Simulation summary

We ran transition-state theory on HSE06-D3(BJ)//r2SCAN+rVV10 on the reaction O-H* + Ru(dmbd)(CO)3 → O-Ru(CO)3(dmbd·H)* (Ru(dmbd)(CO)3 = tricarbonyl(2,3-dimethylbutadiene)ruthenium) at a full inhibitor layer of butylphosphonic acid (bound by BuPO3H2 + OH* → PC4H10O3* + H2O; 3.4 per nm²), less one molecule per cell, on amorphous SiO2 with 4.1 OH per nm² (1.45 nm² cell, gas at 10 Pa) (remark: not checked against measurements; an unconfirmed saddle; one patch of a glass that a learned potential made; the slab has a lower form; with estimated vibrations) and found that its log10 of the first-order rate constant for reaction of the adsorbed species, in s⁻¹, at 250 °C is -5.4.